Crystal	Space group	Functional	Gap slope with pressure [meV/GPa]	Computed gap slope with log volume [eV]	Computed least direct gap slope with log volume [eV]	Hydrostatic bulk modulus [GPa]
In$_{3}$SnBr$_{5}$	P2$_{1}$2$_{1}$2$_{1}$	r2SCAN+rVV10	-161	3.35	3.45	20.9